trigonal Rb3N2F9 [P321] by r²SCAN+rVV10 shifted to the HSE06 gap -> refractive index extrapolated to infinite wavelength 1.38, electronic dielectric constant 1.91, n at 589 nm 1.39, birefringence in the long-wavelength limit 0.055, birefringence at 589 nm 0.057, reciprocal dispersive power 65
rhombohedral strontium indium rhodium oxide Sr2InRh3O8 [R3m] by r²SCAN shifted to the HSE06 gap -> refractive index extrapolated to infinite wavelength 2.19, electronic dielectric constant 4.80, n at 589 nm 2.29, birefringence in the long-wavelength limit 0.219, birefringence at 589 nm 0.275, reciprocal dispersive power 14
monoclinic gadolinium yttrium oxide GdY3O6 [C2] by r²SCAN shifted to the HSE06 gap -> refractive index extrapolated to infinite wavelength 1.90, electronic dielectric constant 3.62, n at 589 nm 1.93, birefringence in the long-wavelength limit 0.000, birefringence at 589 nm 0.000, reciprocal dispersive power 44
monoclinic Pa2OF8 [C2/m] by r²SCAN shifted to the HSE06 gap -> refractive index extrapolated to infinite wavelength 1.67, electronic dielectric constant 2.79, n at 589 nm 1.70, birefringence in the long-wavelength limit 0.181, birefringence at 589 nm 0.195, reciprocal dispersive power 40
tetragonal lead zinc fluoride Pb2ZnF6 [P42/ncm] by r²SCAN shifted to the HSE06 gap -> refractive index extrapolated to infinite wavelength 1.75, electronic dielectric constant 3.05, n at 589 nm 1.77, birefringence in the long-wavelength limit 0.022, birefringence at 589 nm 0.023, reciprocal dispersive power 49
triclinic C12H14N2O7S [P-1] by r²SCAN+rVV10 shifted to the HSE06 gap -> refractive index extrapolated to infinite wavelength 1.76, electronic dielectric constant 3.10, n at 589 nm 1.81, birefringence in the long-wavelength limit 0.395, birefringence at 589 nm 0.458, reciprocal dispersive power 18
monoclinic C7H6N4 [P21/c] by r²SCAN+rVV10 shifted to the HSE06 gap -> refractive index extrapolated to infinite wavelength 1.81, electronic dielectric constant 3.29, n at 589 nm 1.87, birefringence in the long-wavelength limit 0.435, birefringence at 589 nm 0.491, reciprocal dispersive power 20
NaGaGe [P63/mmc] by r²SCAN shifted to the HSE06 gap -> refractive index extrapolated to infinite wavelength 4.52, electronic dielectric constant 20.4, n at 589 nm 3.30, birefringence in the long-wavelength limit 1.129, birefringence at 589 nm 2.430, photon energy at which the direct absorption coefficient reaches 1 μm⁻¹ 0.99 eV
CuBSeS [I212121] by r²SCAN shifted to the HSE06 gap -> refractive index extrapolated to infinite wavelength 2.77, electronic dielectric constant 7.66, n at 589 nm 2.95, birefringence in the long-wavelength limit 0.056, birefringence at 589 nm 0.071, photon energy at which the direct absorption coefficient reaches 1 μm⁻¹ 3.12 eV
monoclinic Zn3As2O6 [P21/c] by r²SCAN shifted to the HSE06 gap -> refractive index extrapolated to infinite wavelength 1.79, electronic dielectric constant 3.22, n at 589 nm 1.83, birefringence in the long-wavelength limit 0.035, birefringence at 589 nm 0.037, reciprocal dispersive power 32 [expt.: Zn3As2O6 (reinerite, Pbam): refractive index = 1.79 (at 589 nm, middle principal value)]
KIn(SO4)2 [C2/m] by r²SCAN shifted to the HSE06 gap -> refractive index extrapolated to infinite wavelength 1.57, electronic dielectric constant 2.48, n at 589 nm 1.59, birefringence in the long-wavelength limit 0.027, birefringence at 589 nm 0.029, reciprocal dispersive power 72
CaMo2O4 [Pnma] by r²SCAN+U shifted to the HSE06 gap -> refractive index extrapolated to infinite wavelength 2.31, electronic dielectric constant 5.36, n at 589 nm 2.42, birefringence in the long-wavelength limit 0.105, birefringence at 589 nm 0.144, reciprocal dispersive power 14
tetragonal sodium bismuth cadmium oxide NaBiCd2O4 [I-4m2] by r²SCAN shifted to the HSE06 gap + SOC -> refractive index extrapolated to infinite wavelength 2.81, electronic dielectric constant 7.89, n at 589 nm 2.67, birefringence in the long-wavelength limit 0.357, birefringence at 589 nm 0.189, photon energy at which the direct absorption coefficient reaches 1 μm⁻¹ 0.76 eV
tetragonal calcium titanium oxide Ca3Ti2O7 [I4/mmm] by r²SCAN shifted to the HSE06 gap -> refractive index extrapolated to infinite wavelength 2.12, electronic dielectric constant 4.48, n at 589 nm 2.18, birefringence in the long-wavelength limit 0.038, birefringence at 589 nm 0.042, reciprocal dispersive power 23 [expt.: Ca3Ti2O7 (Cmc21): refractive index = 2.16 (at 589 nm, along c)]
monoclinic FeCa2SbO6 [P21/m] by r²SCAN+U shifted to the HSE06 gap -> refractive index extrapolated to infinite wavelength 2.01, electronic dielectric constant 4.05, n at 589 nm 2.07, birefringence in the long-wavelength limit 0.055, birefringence at 589 nm 0.074, reciprocal dispersive power 22
tetragonal NOClF4 [I4cm] by r²SCAN+rVV10 shifted to the HSE06 gap -> refractive index extrapolated to infinite wavelength 1.77, electronic dielectric constant 3.12, n at 589 nm 1.82, birefringence in the long-wavelength limit 0.161, birefringence at 589 nm 0.161, reciprocal dispersive power 20
tetragonal NaBiWO8Se [I-4] by r²SCAN shifted to the HSE06 gap -> refractive index extrapolated to infinite wavelength 2.04, electronic dielectric constant 4.16, n at 589 nm 2.09, birefringence in the long-wavelength limit 0.009, birefringence at 589 nm 0.011, reciprocal dispersive power 29
trirutile-type MoLi2F6 by r²SCAN+U shifted to the HSE06 gap -> refractive index extrapolated to infinite wavelength 1.58, electronic dielectric constant 2.51, n at 589 nm 1.61, birefringence in the long-wavelength limit 0.032, birefringence at 589 nm 0.038, photon energy at which the direct absorption coefficient reaches 1 μm⁻¹ 5.27 eV
tetragonal rubidium magnesium indium chloride Rb2Mg2InCl7 [I4/mmm] by r²SCAN+rVV10 shifted to the HSE06 gap -> refractive index extrapolated to infinite wavelength 1.76, electronic dielectric constant 3.11, n at 589 nm 1.80, birefringence in the long-wavelength limit 0.003, birefringence at 589 nm 0.004, reciprocal dispersive power 31
orthorhombic barium magnesium tantalum nitride BaMgTaN3 [Cmcm] by r²SCAN shifted to the HSE06 gap -> refractive index extrapolated to infinite wavelength 2.50, electronic dielectric constant 6.27, n at 589 nm 2.66, birefringence in the long-wavelength limit 0.109, birefringence at 589 nm 0.136, reciprocal dispersive power 11
triclinic bismuth manganese vanadium oxide BiMnVO5 [P-1] by r²SCAN+U shifted to the HSE06 gap -> refractive index extrapolated to infinite wavelength 2.18, electronic dielectric constant 4.77, n at 589 nm 2.28, birefringence in the long-wavelength limit 0.068, birefringence at 589 nm 0.074, reciprocal dispersive power 15
monoclinic terbium osmium chloride Tb4OsCl4 [C2/c] by r²SCAN+rVV10 shifted to the HSE06 gap -> refractive index extrapolated to infinite wavelength 2.88, electronic dielectric constant 8.28, n at 589 nm 3.51, birefringence in the long-wavelength limit 0.167, birefringence at 589 nm 0.886, photon energy at which the direct absorption coefficient reaches 1 μm⁻¹ 1.48 eV
Rb2OsOCl5 [I4mm] by r²SCAN+rVV10 shifted to the HSE06 gap -> refractive index extrapolated to infinite wavelength 1.86, electronic dielectric constant 3.47, n at 589 nm 1.94, birefringence in the long-wavelength limit 0.099, birefringence at 589 nm 0.113, photon energy at which the direct absorption coefficient reaches 1 μm⁻¹ 2.82 eV
C20H22N2O10 [P-1] by r²SCAN+rVV10 shifted to the HSE06 gap -> refractive index extrapolated to infinite wavelength 1.78, electronic dielectric constant 3.15, n at 589 nm 1.84, birefringence in the long-wavelength limit 0.373, birefringence at 589 nm 0.479, reciprocal dispersive power 13
BaCa2VF8 [P2/m] by r²SCAN+U shifted to the HSE06 gap -> refractive index extrapolated to infinite wavelength 1.52, electronic dielectric constant 2.30, n at 589 nm 1.53, birefringence in the long-wavelength limit 0.014, birefringence at 589 nm 0.014, reciprocal dispersive power 78
orthorhombic cesium gold silicide Cs3AuSi4 [Pmmn] by r²SCAN shifted to the HSE06 gap -> refractive index extrapolated to infinite wavelength 2.89, electronic dielectric constant 8.36, n at 589 nm 3.06, birefringence in the long-wavelength limit 0.888, birefringence at 589 nm 0.841, photon energy at which the direct absorption coefficient reaches 1 μm⁻¹ 1.43 eV
triclinic C4H14N3O12S2Tb [P-1] by r²SCAN+rVV10 shifted to the HSE06 gap -> refractive index extrapolated to infinite wavelength 1.64, electronic dielectric constant 2.68, n at 589 nm 1.66, birefringence in the long-wavelength limit 0.026, birefringence at 589 nm 0.028, reciprocal dispersive power 43
monoclinic potassium calcium uranium selenide K2Ca2USe6 [C2/m] by r²SCAN+rVV10 shifted to the HSE06 gap -> refractive index extrapolated to infinite wavelength 2.27, electronic dielectric constant 5.14, n at 589 nm 2.55, birefringence in the long-wavelength limit 0.143, birefringence at 589 nm 0.283, photon energy at which the direct absorption coefficient reaches 1 μm⁻¹ 2.48 eV
cubic sodium thallium antimonide Na2TlSb [Fm-3m] by r²SCAN+rVV10 shifted to the HSE06 gap -> refractive index extrapolated to infinite wavelength 5.20, electronic dielectric constant 27.0, n at 589 nm 2.26, photon energy at which the direct absorption coefficient reaches 1 μm⁻¹ 1.00 eV, theoretical absorption threshold measured from the band-gap energy 0.21 eV, photon energy at which the direct absorption coefficient reaches 10 μm⁻¹ 1.23 eV
orthorhombic BaB2S4 [Cccm] by r²SCAN shifted to the HSE06 gap -> refractive index extrapolated to infinite wavelength 2.13, electronic dielectric constant 4.53, n at 589 nm 2.19, birefringence in the long-wavelength limit 0.102, birefringence at 589 nm 0.113, reciprocal dispersive power 26
monoclinic tin telluride Sn2Te5 [C2/m] by r²SCAN+rVV10 shifted to the HSE06 gap -> refractive index extrapolated to infinite wavelength 4.68, electronic dielectric constant 21.9, n at 589 nm 4.45, birefringence in the long-wavelength limit 2.066, birefringence at 589 nm 1.286, photon energy at which the direct absorption coefficient reaches 1 μm⁻¹ 0.81 eV
C10H12Br4O [P21] by r²SCAN+rVV10 shifted to the HSE06 gap -> refractive index extrapolated to infinite wavelength 1.76, electronic dielectric constant 3.11, n at 589 nm 1.79, birefringence in the long-wavelength limit 0.132, birefringence at 589 nm 0.148, reciprocal dispersive power 36